Formula  Symmetry  System  Method  Result  experimental value
(11-20)-oriented hcp rhenium surface  -  8.3 Å film  GGA-PBEsol  WF 4.01 eV  work function = 5.08 eV (single crystal, (11-20) face, clean surface, field emission)
FeTeS  Pmn2_1  -  GGA-PBE  bulk modulus B0 114 GPa  -